DFT results

| Compound | Symmetry | Case | Functional | Remark | Result |
|---|---|---|---|---|---|
| GeSnO | P3m1, #156 | - | rVV10 | - | DOS near EF (about ±0.2 eV) 0.589 states/eV per atom; mean Fermi velocity ⟨vF⟩ 5.835 10⁵ m/s |
| ScPdIn5 | P4/mmm, #123 | - | r²SCAN+D3(BJ)-ATM | - | DOS near EF (about ±0.2 eV) 0.372 states/eV per atom |
| Mo2IrSi3 | P4/mmm | +3% biaxial strain in the (110) plane | HSE03 | - | DOS near EF (about ±0.2 eV) 0.555 states/eV per atom; strain-induced change in total energy 19.70 meV/atom; average in-plane stress (σxx + σyy)/2 (tensile > 0) 7.499 GPa |
| Mo2P3 | P-6m2, #187 | +0.75% equibiaxial strain in (0001) | revTPSS | - | DOS near EF (about ±0.2 eV) 0.232 states/eV per atom; strain-induced change in total energy 1.357 meV/atom; average in-plane stress (σxx + σyy)/2 (tensile > 0) 1.918 GPa |
| Ti2AlN | P63/mmc, #194 | - | r²SCAN+rVV10 | - | DOS near EF (about ±0.2 eV) 0.442 states/eV per atom |
| VMoN | P4/nmm, #129 | - | HISS+SOC | - | DOS near EF (about ±0.2 eV) 0.324 states/eV per atom |
| BaLaNi2As2 | P-3m1, #164 | - | DFT (LDA) | - | DOS near EF (about ±0.2 eV) 0.473 states/eV per atom |
| inverse Heusler Mn2CoSi | F-43m | - | HISS | - | DOS near EF (about ±0.2 eV) 0.127 states/eV per atom; spin polarization around the Fermi energy 87.11 %; largest on-site spin moment 3.996 μB |
| Mg2EuAs2 | P-3m1, #164 | - | r²SCAN+SOC | - | DOS near EF (about ±0.2 eV) 0.869 states/eV per atom; largest on-site spin moment 6.512 μB; maximum absolute local orbital moment 0.219 μB |
| Li5Pt | P4/mmm, #123 | - | HSEsol | - | DOS near EF (about ±0.2 eV) 0.279 states/eV per atom |
| Y4Te3 | R-3m, #166 | - | DFT-r2SCAN | - | DOS near EF (about ±0.2 eV) 0.605 states/eV per atom; Hill shear modulus 29.75 GPa; Young's modulus (Voigt–Reuss–Hill average) 76.19 GPa; C11 96.42 GPa; C12 25.84 GPa; C13 47.22 GPa |
| Ni2InSb | P-6m2, #187 | - | TM | - | DOS near EF (about ±0.2 eV) 0.533 states/eV per atom; mean Fermi velocity ⟨vF⟩ 6.386 10⁵ m/s |
| CdY2ScN | P4/mmm, #123 | - | DFT-r2SCAN | - | DOS near EF (about ±0.2 eV) 0.582 states/eV per atom; direction-averaged Drude plasma frequency 1.645 eV; Drude ħω_p (ab-plane component) 1.483 eV; ωp ∥ c 1.929 eV; ρ × λ (directional average) 34.45 10⁻¹⁶ Ω m²; ρλ perpendicular to the c-axis 41.90 10⁻¹⁶ Ω m² |
| CoPtW2P4 | P-3m1, #164 | - | OFR2 | - | DOS near EF (about ±0.2 eV) 0.314 states/eV per atom |
| Rh2Al2Sn | P-3m1 | - | optB86b-vdW | - | DOS near EF (about ±0.2 eV) 0.433 states/eV per atom |
| HfCo2Si2 | I4/mmm, #139 | - | MS0 | - | DOS near EF (about ±0.2 eV) 0.362 states/eV per atom |
| NbIrCo2 | P4/mmm, #123 | -1.6% equibiaxial strain in (110) | HSEsol | - | DOS near EF (about ±0.2 eV) 0.308 states/eV per atom; mean Fermi velocity ⟨vF⟩ 5.624 10⁵ m/s; strain-induced change in total energy 13.15 meV/atom; average in-plane stress (σxx + σyy)/2 (tensile > 0) -10.97 GPa |
| VGe2 | I4/mmm, #139 | - | TASK | - | DOS near EF (about ±0.2 eV) 0.388 states/eV per atom; mean Fermi velocity ⟨vF⟩ 5.468 10⁵ m/s |
| TiRuNiAl | P4mm, #99 | - | AM05 | - | DOS near EF (about ±0.2 eV) 0.375 states/eV per atom; mean Fermi velocity ⟨vF⟩ 3.669 10⁵ m/s |
| ZrSi | Fm-3m, #225 | - | DFT (LDA) | - | DOS near EF (about ±0.2 eV) 0.245 states/eV per atom; mean Fermi velocity ⟨vF⟩ 4.581 10⁵ m/s |
| CrB-type NbB | - | +1.6% equibiaxial strain in (001) | AM05 | - | DOS near EF (about ±0.2 eV) 0.249 states/eV per atom; mean Fermi velocity ⟨vF⟩ 5.869 10⁵ m/s; strain-induced change in total energy 10.18 meV/atom; average in-plane stress (σxx + σyy)/2 (tensile > 0) 9.014 GPa |
| LaGe2 | I41/amd, #141 | keeping the LaSi2 lattice | DFT-r2SCAN | - | DOS near EF (about ±0.2 eV) 0.416 states/eV per atom; direction-averaged Drude plasma frequency 4.795 eV; Drude ħω_p (ab-plane component) 4.840 eV; ωp ∥ c 4.702 eV; ρ × λ (directional average) 15.20 10⁻¹⁶ Ω m²; ρλ perpendicular to the c-axis 14.57 10⁻¹⁶ Ω m² |
| HfZrO | P3m1, #156 | - | DFT-r2SCAN | - | DOS near EF (about ±0.2 eV) 0.239 states/eV per atom; mean Fermi velocity ⟨vF⟩ 6.483 10⁵ m/s |
| Sr4ZnAl | P4/mmm, #123 | - | DFT-r2SCAN | doubtful | DOS near EF (about ±0.2 eV) 0.749 states/eV per atom |
| AgNiZn2 | P4/mmm, #123 | - | vdW-DF-cx | - | DOS near EF (about ±0.2 eV) 0.445 states/eV per atom; mean Fermi velocity ⟨vF⟩ 6.515 10⁵ m/s |
| TiVCo2Sb2 | P-4m2, #115 | - | optB86b-vdW | - | DOS near EF (about ±0.2 eV) 0.771 states/eV per atom; spin polarization around the Fermi energy 88.22 %; largest on-site spin moment 1.111 μB |
| Ti4RhAu | P4/mmm, #123 | - | r²SCAN+SOC | - | DOS near EF (about ±0.2 eV) 0.516 states/eV per atom |
| TiWC | P31m, #157 | - | r²SCAN+SOC | - | DOS near EF (about ±0.2 eV) 0.409 states/eV per atom |
| WZnAl2 | I-4m2 | -2% biaxial strain in the (001) plane | SOGGA | - | DOS near EF (about ±0.2 eV) 0.142 states/eV per atom; strain-induced change in total energy 14.77 meV/atom; average in-plane stress (σxx + σyy)/2 (tensile > 0) -8.447 GPa |
| Ni2In | Fd-3m | on the lattice of Cu2In | HISS | - | DOS near EF (about ±0.2 eV) 0.643 states/eV per atom; spin polarization around the Fermi energy -39.82 %; largest on-site spin moment 0.703 μB |
| quaternary Heusler MnCoNiSn | F-43m, #216 | -0.5% equibiaxial strain in (001) | DFT-PBEsol | - | DOS near EF (about ±0.2 eV) 0.867 states/eV per atom; mean Fermi velocity ⟨vF⟩ 3.229 10⁵ m/s; spin polarization around the Fermi energy -44.96 %; largest on-site spin moment 3.387 μB; strain-induced change in total energy -0.242 meV/atom; average in-plane stress (σxx + σyy)/2 (tensile > 0) 0.405 GPa |
| ScV3O6 | R3 | - | DFT-PBEsol | - | DOS near EF (about ±0.2 eV) 0.654 states/eV per atom; spin polarization around the Fermi energy 95.38 %; largest on-site spin moment 1.602 μB |